AuCu<sub>3</sub>Zn<sub>4</sub> [P4/mmm]; r2SCAN; lattice parameter a 3.873 Å; lattice parameter c 7.089 Å; mass per unit volume 10.14 g/cm^3; average nearest-neighbor distance 2.592 Å; shortest bond length from Zn to its first coordination sphere 2.558 Å; longest center-to-vertex distance in the Zn coordination polyhedron 3.344 Å
Ga<sub>2</sub>In<sub>2</sub>AlN<sub>5</sub> [R-3m]; MACE-MPA-0 (machine-learned potential); bulk modulus 196 GPa
VTi<sub>3</sub>C<sub>4</sub> [Cmmm]; HSE06; calculated band gap 0.0 eV
MgGa [Cmmm]; r2SCAN; electronic DOS in a window of about ±0.4 eV centered on the Fermi energy 0.306 states/eV per atom